β-cuprous iodide (P63mc, hexagonal) by r2SCAN+rVV10 -> computed spin-orbit-corrected direct band-gap energy 1.57 eV; vs measured: CuI (zincblende, F-43m): band gap = 3.1 eV